- FeB2 in Pnma, temperature: 900: scattering in proportion to the density of states in r²SCAN Seebeck coefficient α (no doping, 900 K, 1/τ ∝ DOS) 370 μV/K